First-principles data

r2SCAN run on RbK3Cd2Sn2 [Pm] finished: calculated band-gap energy = 0.22 eV
r2SCAN+U+rVV10 run on Fe2PdCl8 [C2/m] finished: hole eff. mass (22° from c) = 15 mₑ
r2SCAN run on Ca2NiIrSn4 [Amm2] finished: occupation n_3d per Ni atom = 9.0, occupied Ni 3d band center relative to the Fermi level = -1.95 eV, occupation n_5d per Ir atom = 8.3, occupied Ir 5d band center relative to the Fermi level = -2.74 eV, occupation n_5s per Sn atom = 1.5, occupied Sn 5s band center relative to the Fermi level = -7.71 eV
HSE06 run on Rb2KCeCl6 [P21/c] finished: calculated band-gap energy = 4.87 eV
r2SCAN+rVV10 run on RbHg2PaBr6 [P21/c] finished: occupation n_4p per Rb atom = 6.0, normalized first moment of the occupied Rb 4p projected density of states about the VBM = -10.37 eV, occupation n_5d per Hg atom = 10, normalized first moment of the occupied Hg 5d projected density of states about the VBM = -4.33 eV, occupation n_6d per Pa atom = 2.6, occupation n_5f per Pa atom = 1.6
r2SCAN run on Mg6RhZn [I4/mmm] finished: nearest-neighbour Mg–Rh distance = 2.73 Å, nearest-neighbour Mg–Zn distance = 2.73 Å, NN Mg–Mg separation = 3.05 Å
r2SCAN+rVV10 run on BaSrSb2As2 [Pm] finished: K0 = 40 GPa
r2SCAN run on Sr2PbV2O8 [R3m] finished: occupation n_6s per Pb atom = 1.9, normalized first moment of the occupied Pb 6s projected density of states about the VBM = -5.09 eV, occupation n_6p per Pb atom = 0.8, normalized first moment of the occupied Pb 6p projected density of states about the VBM = -3.00 eV, occupation n_3d per V atom = 3.0, normalized first moment of the occupied V 3d projected density of states about the VBM = -2.82 eV
r2SCAN run on ThCoBN [P4/nmm] finished: ρλ along the worst axis = 15.6 ×10⁻¹⁶ Ω m²
r2SCAN run on Y6NiGa2 [P-62m] finished: cell volume per atom = 25.9 Å3/atom
r2SCAN run on CaLa3GaSi3 [Pmm2] finished: NN Si–Si separation = 2.51 Å, nearest-neighbour Ga–Si distance = 2.56 Å, nearest-neighbour Ca–Ga distance = 3.13 Å, nearest-neighbour La–Si distance = 3.16 Å
r2SCAN+rVV10 run on Tl3ErBr6 [C2] finished: cell volume per atom = 37.4 Å3/atom